Computed values

Within PBE+D3(BJ), a sheet of BiSbTe3 in C2/m (1 layer) is found to have an electron affinity of 4.24 eV.
WTeSe in P63mc was studied in optB86b-vdW, where its volume per atom equals 22.9 Å³ per atom.
The (111) surface plane of vacancy-ordered double perovskite Cs₂ZrI₆ (d_slab = 13.3 Å) was studied in DFT (PBEsol), where its surface energy per unit area equals 0.06 J/m2.
Within HSE06@PBE, the (11-20) surface plane of hexagonal Mg₂PCl in #187 (d_slab = 11.2 Å) is found to have a theoretical VBM–CBM gap of 2.37 eV.
Within DFT (PBEsol), a (110) film of ZrSiO4 (about 9 Å thick, with S for the outermost O) is found to have a valence band maximum below the vacuum level of 6.47 eV.
The (001) surface plane of orthorhombic K₃Cl₂Br in #71 (d_slab = 20.7 Å) was studied in DFT (PBE), where its valence band maximum below the vacuum level equals 5.63 eV.
Hf substituting for Ti in C49 TiSi2 in Cmcm (25% Hf) was studied in MS2, where its N(E) within ~0.4 eV of EF equals 0.273 states/eV per atom.
The (11-20) surface plane of rhombohedral CaZrSb₂ in #166 (d_slab = 6.3 Å) was studied in DFT (PBE), where its E_vac − EF equals 3.98 eV.
Within DFT (PBEsol), neutral antisite P on the Al sublattice (P_Al) in orthorhombic AlInPSb in #25 (32-atom supercell, referenced to the pure elements) is found to have a defect formation energy of 1.83 eV.
A neutral Hf vacancy (site 1 of 2) in HfC in P63mc (32-atom cell, C-rich) was studied in DFT (PBE), where its defect formation energy equals 7.81 eV.
A sheet of Sb2S3 in Pnma (1 layer) was studied in HSE06@PBE, where its theoretical VBM–CBM gap equals 1.78 eV. As measured, bulk Sb2S3 (Pnma) has a band gap of 1.68 eV.
Within rev-vdW-DF2, the (110) surface plane of L10 PdPt (d_slab = 9.7 Å) (remark: doubtful: it includes the strain energy of another functional's geometry) is found to have a surface energy per unit area of 2.09 J/m2.
A neutral As monovacancy (V_As) (site 5 of 5) in trigonal Ga₆PAs₅ in #156 (36-atom supercell, referenced to the pure elements) was studied in PBEsol+D3(BJ), where its defect formation energy equals 2.98 eV.
Within MS2, Bi substituting for Sb (Bi_Sb) (site 1 of 2) in a sheet of GeSb₂Te₄ (substitution level 1/8) (remark: doubtful) is found to have an electron affinity of 4.29 eV.
Within rSCAN, a neutral Zr vacancy (8-fold site) in Zr4Al3 in Cmmm (28-atom cell, Al-rich) (remark: doubtful: it includes the strain energy of another functional's geometry) is found to have a defect formation energy of 1.67 eV.
The (10-10) surface plane of wurtzite ZnS (d_slab = 13.1 Å) was studied in PBE0@PBE, where its theoretical direct gap Eg,dir equals 4.233 eV. Experiment gives bulk ZnS (2H, P63mc) a band gap of 3.91 eV (2 K, gap at Gamma).